DFT results

Compound, Symmetry, Method, Result
trigonal KEu₂Cl₆, P-31m, r²SCAN+rVV10, site moments (Eu) 6.45 μB
Tl3Y3UTe8, R-3m, r²SCAN+rVV10, site moments (U) 2.18 μB
rhombohedral UGeCl₆, R-3, r²SCAN+U, site moments (U) 1.89 μB
monoclinic Cs₃NpF₆, C2/m, r²SCAN+U, site moments (Np) 3.44 μB
tetragonal Mg₃₀CoVO₃₂, P4/mmm, r²SCAN+U, site moments (Co) 2.58 μB; site moments (V) -2.19 μB
Fe5O4F8, Cmmm, r²SCAN+U, site moments (O) 0.05 μB
ScZrMnCo3, R3m, r²SCAN, site moments (Sc) -0.47 μB; site moments (Zr) -0.57 μB; site moments (Mn) 2.92 μB; site moments (Co) 1.44 μB
monoclinic Ac₂RuO₆, P2₁/c, r²SCAN, site moments (Ru) 1.02 μB